Simulation summary

r2SCAN meta-GGA gives the O$_{\mathrm{i}}$-Zr$_{\mathrm{Y}}$ associate in bixbyite Y$_2$O$_3$ (charge -1, on the Y site with 6 O at 2.25 to 2.33 Å, atom: Y with 7 O at 2.25 to 2.45 Å, 2.3 Å from the defect) an Y Bader charge q (ground state) of 2.22 e and a shift in the QTAIM atomic charge of Y from its value in the defect-free crystal of 0.02 e.